DFT results

PtZn3 (P4/mmm) by PET-OMat-S (machine-learned potential) -> formation energy -0.25 eV per atom
BaBi2O6 (P-31m) by PBEsol+D3(BJ) -> formation energy -1.38 eV per atom
TiSe3 (Cmcm) by rVV10 -> formation energy -0.78 eV per atom
Mo3Rh2Pt (P4/mmm) by r²SCAN -> formation energy -0.22 eV per atom